* BiSbSeTe2 in C2/m: r2SCAN+D3(BJ) computed largest energy gap near the Fermi level 0.299 eV, computed electronic gap between occupied and empty levels 0.299 eV
* (0 1 0) CsRbAu2Se2 surface in Amm2, 3.6-Å-thick slab: GGA-PBE surface energy σ 0.17 J m⁻²
* InAlAsBi in P3m1: GGA-PBE lattice parameter a 4.455 Å, lattice constant c 7.303 Å
* AuCuSn2 in P-3m1, (10-10) surface, 3.7 Å film: SevenNet-0 (machine-learned potential) surface energy σ 0.38 J m⁻²